Computed values

At the PBE0 level, the (11-20) surface of In5P3Sb2 [R3m] (6.5 Å film) shows an EA of 4.0 eV.

At the vdW-DF2 level, an O_F center in elpasolite-type Cs₂AgInF₆ (O doping level: 16.7%) shows a cell spin magnetic moment of 0.999 Bohr magnetons and a maximum local spin moment of 0.482 Bohr magnetons.